At the HISS level, K₄SeSO₆ in P3m1 (-1% equibiaxial strain in (0001)) shows a calculated Eg (direct) of 6.524 eV. According to DD-RSH-CAM+SOC, Ba₂Cu₃AgO₄ in C2/m (+2% strain applied along the [010] axis) has a calculated Eg (direct) of 3.563 eV. According to HSE, Li4TiS4 in I-42m has a calculated Eg (direct) of 3.977 eV. At the DSH level, scheelite-type BaWO₄ in I4₁/a (-2% equibiaxial strain in (001)) shows a calculated Eg (direct) of 8.213 eV.